Formula, Symmetry, Method, Formation energy [eV per atom]
AuCuIn2Te4, I-4, DFT (r2SCAN), -0.33